- tetragonal YGeS (space group P4/nmm, no. 129): r²SCAN+rVV10 G-modulus 57 GPa, Young's modulus of elasticity 141 GPa
- monoclinic Ag<sub>2</sub>Hg<sub>2</sub>InV<sub>3</sub>O<sub>12</sub> (space group Cc, no. 9): HSE06 computed smallest direct band-gap energy E<sub>g</sub>,dir 3.06 eV
- LuGeSe3 (space group P21/c), (101) surface: r²SCAN+D4 E<sub>vac</sub> − E<sub>F</sub> 5.49 eV
- orthorhombic TiIr (space group Cmmm, no. 65): r²SCAN computed E<sub>g</sub> 0.00 eV [observed: TiIr (phase not stated): band gap = 0 eV (a metal, no gap)]
- rhombohedral Mg<sub>3</sub>In<sub>4</sub> (space group R-3, no. 148), (02-21) surface plane: r²SCAN+rVV10 surface energy σ 0.63 J/m²
- rhombohedral Fe<sub>9</sub>Zn (space group R-3m, no. 166), (11-20) surface plane: r²SCAN surface energy σ 2.32 J/m²
- tetragonal SrCa<sub>3</sub>Y<sub>2</sub>Hf<sub>8</sub>Cu<sub>3</sub>Te<sub>6</sub> (space group I4/mmm, no. 139): r²SCAN theoretical density 7.80 g/cm3, formation energy ΔE<sub>cp</sub> relative to the most competing phases 40 meV atom⁻¹, E<sub>coh</sub> 4.99 eV/atom, total DOS at the Fermi energy 0.37 per eV per atom
- monoclinic Ca<sub>5</sub>EuMn<sub>2</sub>N<sub>6</sub> (space group Pm, no. 6): r²SCAN G-modulus 50 GPa, Young's modulus of elasticity 126 GPa